Simulation summary

Crystal  Space group  Method  Plasma frequency [eV]  r.m.s. Fermi speed [×10⁵ m/s]  ρλ [×10⁻¹⁶ Ω m²]  Minimum plasma frequency [eV]  Maximum Drude plasma frequency [eV]  Resistivity × MFP along the best axis [×10⁻¹⁶ Ω m²]
La5Zn2Al  I4/mcm  r²SCAN  2.28  2.36  24.4  2.22  2.41  22.3
ZrW4Mo5  P4/mmm  r²SCAN  5.25  6.17  12.1  4.20  5.71  10.4
Pd3Ag8  C2/m  r²SCAN  6.35  10.4  13.2  5.87  7.07  11.0
Ag7Se3S  Cm  r²SCAN  1.89  2.79  43.3  0.88  2.58  24.0
BaSrAl2Si2  P-3m1  r²SCAN  3.52  5.43  22.0  2.55  3.92  17.9
YCu3V4O12  C2/m  r2SCAN+U  1.43  2.49  63.3  0.62  2.16  28.5
ScTiP  Pnma  r²SCAN  1.89  2.28  32.3  1.27  2.62  17.2
Zr2CoCu  P4/mmm  r²SCAN  4.52  4.42  11.7  4.47  4.61  11.2
Fe2NiPt8  C2/m  r²SCAN  3.74  3.35  14.6  3.41  3.96  12.8
NiPtAl2  P4/mmm  r²SCAN  6.95  7.83  8.51  6.62  7.57  8.44
MgCu5Ge2  P4/mmm  r²SCAN  5.85  9.36  14.1  5.72  6.10  13.0
RhPtIn2  P4/mmm  r²SCAN  6.39  9.06  12.0  5.28  8.16  7.63